Calculated properties

r²SCAN predicts that CsHgGaF6 (space group P312) (+1.5% shear strain between [11-20] and [1-100]) has an energy difference ΔE with respect to the unstrained lattice of 0.098 meV/atom and a shear stress component of 0.106 GPa. LDA+SOC predicts that PdRb₂H₆ (space group Fm3̄m) (-1% (001) biaxial strain) has an energy difference ΔE with respect to the unstrained lattice of 0.283 meV/atom and an average in-plane normal stress (+ tensile, − compressive) of -0.292 GPa. GGA-PBEsol predicts that tetragonal calcium titanate (shear strain of +2.25% between the [100] and [001] directions) has an energy difference ΔE with respect to the unstrained lattice of 1.955 meV/atom and a shear stress component of 2.496 GPa. MEAM (force field) predicts that bcc vanadium (-2% (111) biaxial strain) has an energy difference ΔE with respect to the unstrained lattice of 7.134 meV/atom and an average in-plane normal stress (+ tensile, − compressive) of -4.154 GPa.